When the gas-phase reaction Mo(cyclo[CH2CHCHCHCHCHCH])(CO)2 + cyclo[NHSiH2NHSiH2] → MoH(cyclo[CH2CHCHCHCHCHCH])(cyclo[NSiH2NHSiH2])(CO)2 (second reactant: a molecular model of a silazane ring of two Si; surface modeled: silicon nitride) is calculated with ωB97M-V//ωB97X-D3(BJ), the Eckart tunnelling correction κ for the highest-energy TS at 100 °C is 1.5, the Eckart tunnelling correction κ for the highest-energy TS at 200 °C is 1.3, the Eckart tunnelling correction κ for the highest-energy TS at 300 °C is 1.2 and the Eckart tunnelling correction κ for the highest-energy TS at 400 °C is 1.2. We ran ωB97M-V//ωB97X-D3(BJ) on the gas-phase reaction SiH3N(CH3)2 + CH3OH → SiH3OCH3 + HN(CH3)2 and found that its Eckart tunnelling correction κ for the highest-energy TS at 100 °C is 2.5, its Eckart tunnelling correction κ for the highest-energy TS at 200 °C is 1.7, its Eckart tunnelling correction κ for the highest-energy TS at 300 °C is 1.4 and its Eckart tunnelling correction κ for the highest-energy TS at 400 °C is 1.3. We ran ωB97M-V//ωB97X-D3(BJ) on the abstraction Ga(C2H5)3(g) + H(g) → Ga(C2H4)(C2H5)2(g) + H2(g) and found that its Eckart tunnelling correction κ for the highest-energy TS at 100 °C is 1.5, its Eckart tunnelling correction κ for the highest-energy TS at 200 °C is 1.3, its Eckart tunnelling correction κ for the highest-energy TS at 300 °C is 1.2 and its Eckart tunnelling correction κ for the highest-energy TS at 400 °C is 1.1. We ran ωB97M-V//ωB97X-D3(BJ) on the gas-phase protolysis Zn(C2H5)2 + HCl → Zn(C2H5)Cl + C2H6 and found that its Eckart tunnelling correction κ for the highest-energy TS at 100 °C is 1.8, its Eckart tunnelling correction κ for the highest-energy TS at 200 °C is 1.4, its Eckart tunnelling correction κ for the highest-energy TS at 300 °C is 1.3 and its Eckart tunnelling correction κ for the highest-energy TS at 400 °C is 1.2.